Mo3SSe5 (Cm), -0.75% biaxial strain in the (001) plane
functional: GFN1-xTB (tight binding)
remark: doubtful
electron effective mass: 0.85 electron masses

orthorhombic AgKO2 (Pmmm, No. 47), -2% (001) biaxial strain
functional: HSE06
electron effective mass: 0.71 electron masses

tetragonal Ca2Cs2AsSb (P4mm, No. 99)
functional: HSE06
electron effective mass: 0.23 electron masses

tetragonal ZnHg2Mg2Te5 (I-4m2, No. 119), +2% (001) biaxial strain
functional: vdW-DF-C09
electron effective mass: 0.07 electron masses

trigonal MgSr2H6 (P-3m1, No. 164), under uniaxial strain of +2% in the [11-20] direction
functional: vdW-DF-cx
remark: doubtful
electron effective mass: 0.41 electron masses

rhombohedral SnS2 (R-3m, No. 166), at a pressure of 1 GPa
functional: r²SCAN
electron effective mass: 0.45 electron masses

CaB2Se4 (Cccm)
functional: LAK
electron effective mass: 0.51 electron masses

rhombohedral ZnPbTe2 (R3m, No. 160), ε_biax = +2% in the (0001) plane, all other strains zero
functional: r2SCAN+D3(BJ)
electron effective mass: 0.17 electron masses

monoclinic C6H9N3Se2 (P21, No. 4)
functional: LDA
electron effective mass: 1.71 electron masses

tetragonal MoW3O12 (I4mm, No. 107), at a pressure of 6 GPa
functional: mTASK
remark: doubtful
electron effective mass: 0.27 electron masses

rhombohedral PbNiBr6 (R-3, No. 148)
functional: HSE06
electron effective mass: 0.51 electron masses

NaGaCl3Br (Cm), -2.4% uniaxial strain along [010]
functional: r²SCAN
electron effective mass: 0.64 electron masses

KInI3 (R3)
functional: PBEsol
electron effective mass: 0.31 electron masses

monoclinic P4S9 (P21/c, No. 14), under uniaxial strain of -2% in the [100] direction
functional: HSE06+D3(BJ)
remark: doubtful: the k-points may have missed a band edge, or a crossing of bands
electron effective mass: 1.22 electron masses

tetragonal MgPb2S3 (I4/mmm, No. 139)
functional: EV93
electron effective mass: 0.32 electron masses

Be3N2 (P63/mmc), +1.5% biaxial strain in the (0001) plane
functional: rSCAN
electron effective mass: 0.35 electron masses